- Ag1 Au1 Sr1 (No. 2): HISS mean atomic volume 25.7 Å3/atom
- HfZrCoNi (Amm2), +1% biaxial strain in the (001) plane: r2SCAN meta-GGA mean atomic volume 16.1 Å3/atom
- Al2NP (Pmn21), -1% biaxial strain in the (001) plane: r2SCAN meta-GGA mean atomic volume 14.4 Å3/atom
- Ir1 Nb2 Ti3 (No. 166): DFT (PBEsol) mean atomic volume 16.4 Å3/atom
- Pd1 Si5 W4 (No. 123): DFT (PBEsol) mean atomic volume 13.9 Å3/atom
- Sc1 Y2 Zn1 (No. 99): HSEsol mean atomic volume 25.5 Å3/atom
- Co1 Hf1 Zn1 (No. 63), +0.75% uniaxial strain along [100]: SevenNet-l3i5 (machine-learned potential) mean atomic volume 15.2 Å3/atom
- chalcopyrite CuAlTe2: DFT (PBEsol) mean atomic volume 26.8 Å3/atom